Calculated properties

Compound  Symmetry  Theory  d ln M/d ln V  K [GPa]
Mg14TiZn  No. 187  r²SCAN  0.75  43.4